Formula  Case  Functional  Remark  Average initial-state O 1s BE shift vs. the same atoms in the defect-free cell [eV]
InGaZnO<sub>4</sub> (amorphous, low density, 4.75 g/cm³)  10 O atoms (those within 4 Å of the defect) at an O vacancy (charge 0; the missing O was bonded to 2 In and 1 Ga; nearest metals In at 1.7 Å, Ga at 1.7 Å, In at 1.8 Å, Zn at 3.4 Å and In at 3.8 Å)  r2SCAN  not checked against measurements; a learned potential made the glass  0.02